Simulation summary

According to r2SCAN+rVV10 with HSE06 band edges, Re incorporated on the Mo sublattice (Re(Mo)) in 3R-molybdenum diselenide (optimal growth conditions for forming the defect) has a formation energy ΔEf with the Fermi level at the center of the bandgap of 0.62 eV.